Computed values

amorphous HfO2 with 6.7 F per nm², surface Hf atom (bonded to 7 O, and to O of the adsorbate; 4.6 Å below the adsorbate-free surface's top heavy atom) beside reacted HCOOH (split into CHO2 (on Hf) and H (on O)), coverage 0.84 per nm² by PBEsol ΔSCF on r2SCAN+rVV10 geometries (remark: its lab check passed, but had no case like this; one small patch, and a learned potential made the glass; the surface is metastable, as it has a lower form; other products may be lower; less sure for a transition metal in a compound) → ΔBE(Hf 4f7/2) vs. the substrate peak -0.17 eV